DFT results

crystal, symmetry, theory, heat of formation [eV/atom]
CsTaI6, C2/c, r2SCAN+rVV10, -0.88